Simulation summary

| formula | symmetry | system | method | remark | result | expt. |
|---|---|---|---|---|---|---|
| 2H-BaMnO3 | P6_3/mmc | - | PBEsol | not the ground state | net magnetic moment 0.60 μB/atom | - |
| monoclinic Ga5InP4As2 | Cm | - | GFN1-xTB (tight binding) | without LO-TO splitting | highest zone-center phonon frequency 346 cm-1 | - |
| tetragonal CuZnO2 | P-4m2 | - | PBE | - | density of states within about 0.2 eV of the Fermi level 0.596 states/eV per atom; shear modulus (Hill average) 25.38 GPa; Young's modulus (Hill average) 71.53 GPa; elastic constant C11 185.4 GPa; elastic constant C12 90.04 GPa; elastic constant C13 124.3 GPa | - |
| β-Sn3N4 | P63/m | - | PET-MAD-S 1.6 (machine-learned potential) | - | shear modulus (Hill average) 32.70 GPa; Young's modulus (Hill average) 89.69 GPa; elastic constant C11 148.8 GPa; elastic constant C12 107.7 GPa; elastic constant C13 71.81 GPa; elastic constant C33 257.4 GPa | Sn3N4 (γ, spinel, Fd-3m): shear modulus = 64 GPa (nanoindentation) |
| monoclinic ordered Ga0.875Al0.125As | Cm | -1% (100) biaxial strain | HSE06@PBE | - | computed smallest direct gap 1.053 eV | - |
| Sr2ZrTiO6 | Amm2 | - | HSEsol | - | computed band gap 4.29 eV | - |
| Ga2TeSe | Fmmm | -1% biaxial strain in the (001) plane | PBE | - | longest distance from Ga to its first shell of neighbours 3.418 Å; strain normal to the (001) plane 0.573 % | - |
| trigonal RbAgI2 | P-3m1 | - | r2SCAN | - | mean electron effective mass 0.26 m_e | - |
| HfVSe4 | - | sheet, +2% biaxial strain in its plane | PBEsol | - | density of states within about 0.2 eV of the Fermi level 0.489 states/eV per atom; spin polarisation near the Fermi level 82.24 %; largest spin moment on one atom 1.186 μB; energy relative to the unstrained cell 6.804 meV/atom; mean in-plane stress, positive in tension 1.505 N/m | - |
| B2 TiCu | Pm-3m | - | PET-OMat-S (machine-learned potential) | without LO-TO splitting | highest zone-center phonon frequency 205 cm-1 | - |
| orthorhombic CaNiOS | Pmmm | - | MACE-MPA-0 (machine-learned potential) | doubtful: it relaxed to a cell whose proportions differ from the given one's by over 8% | volume 17.0 Å³/atom | - |
| Fe3Ni | Pm-3m | on the lattice of Fe3Pt | EAM (force field) | - | bulk modulus 111 GPa | - |
| orthorhombic TaWN2 | Pmm2 | +2% (010) biaxial strain | PET-OMat-S (machine-learned potential) | - | energy relative to the unstrained cell 17.82 meV/atom; mean in-plane stress, positive in tension 12.76 GPa | - |
| hexagonal NaGeN | P6_3mc | - | PW91 | - | computed band gap 1.53 eV | - |
| MgSnO3 | R-3 | R-3 order with 62% unlike pairs | rigid-ion Morse (force field) | - | volume 11.6 Å³/atom | - |
| tetragonal CoAl3 | P4/mmm | - | MEAM (force field) | - | lowest optical phonon at the zone centre (negative if imaginary) 128.1 cm⁻¹ | - |